formula, symmetry, method, density of states within about 0.2 eV of the Fermi level [states/eV per atom]
Ga3Pt4TiSr2, P-4m2, r2SCAN meta-GGA, 0.680